polar orthorhombic (Pca21) Hf0.5Zr0.5O2 with Sc on 6.25% of the cation sites and Ta on 6.25% of the cation sites, stress-free, one quasi-random Hf14Zr14Sc2Ta2O64 cell, uniform polarization reversal through the tetragonal structure; r2SCAN+rVV10; mean anion–cation relative displacement 0.571 Å; effective anion charge averaged over the switching path -1.96 e
wurtzite AlN with Zn on 8.33% of the cation sites and Ta on 4.17% of the cation sites, stress-free, one quasi-random Al42Zn4Ta2N48 cell, uniform polarization reversal through the layered hexagonal structure; r2SCAN+rVV10; mean anion–cation relative displacement 1.185 Å; effective anion charge averaged over the switching path -2.96 e
orthorhombic Pca2_1 HfO2 with Al and Ti on 12.5% and 6.25% of the cation sites and compensating V_O on 3.12% of the O sites, stress-free, one quasi-random Hf26Al4Ti2O62 cell, uniform polarization reversal with the polar and spacer layers swapping roles; r2SCAN+rVV10 (remark: the polar phase is strongly distorted); mean anion–cation relative displacement 0.446 Å; effective anion charge averaged over the switching path -1.96 e
Ga- and F-doped o-ZrO2 (Pca2₁), Ga on 3.12% of cation sites and F on 1.56% of anion sites, stress-free, one quasi-random Zr31GaO63F cell, uniform polarization reversal through the tetragonal structure; r2SCAN+rVV10; mean anion–cation relative displacement 0.544 Å; effective anion charge averaged over the switching path -1.94 e
polar orthorhombic (Pca21) ZrO2 with La on 6.25% of the cation sites and Ta on 6.25% of the cation sites, stress-free, one quasi-random Zr28La2Ta2O64 cell, uniform polarization reversal through the tetragonal structure; r2SCAN+rVV10; mean anion–cation relative displacement 0.559 Å; effective anion charge averaged over the switching path -1.97 e
wurtzite-type GaN with magnesium substituted on 8.33% and niobium on 4.17% of the cation sites, stress-free, one quasi-random Ga42Mg4Nb2N48 cell, uniform polarization reversal through the layered hexagonal structure; r2SCAN+rVV10; mean anion–cation relative displacement 1.267 Å; effective anion charge averaged over the switching path -2.97 e
orthorhombic Pca2_1 Hf0.5Zr0.5O2 with Gd and Ge on 6.25% and 3.12% of the cation sites and compensating V_O on 1.56% of the O sites, stress-free, one quasi-random Zr15Hf14Gd2GeO63 cell, uniform polarization reversal with the polar and spacer layers swapping roles; r2SCAN+rVV10; mean anion–cation relative displacement 0.502 Å; effective anion charge averaged over the switching path -1.96 e
polar orthorhombic (Pca21) HfO2 with Sr on 3.12% of the cation sites and compensating vacancies on 1.56% of the O sites, stress-free, one quasi-random Hf31SrO63 cell, uniform polarization reversal through the tetragonal structure; r2SCAN+rVV10; mean anion–cation relative displacement 0.535 Å; effective anion charge averaged over the switching path -1.95 e